Computed values

## CrTeSe4 (C2/m)
r2SCAN+rVV10 results
single-crystal elastic constant C44: 43.1 GPa
single-crystal elastic constant C55: 27.5 GPa
single-crystal elastic constant C66: 13.1 GPa
single-crystal elastic constant C15: -17.7 GPa
single-crystal elastic constant C25: -1.0 GPa
single-crystal elastic constant C35: -29.0 GPa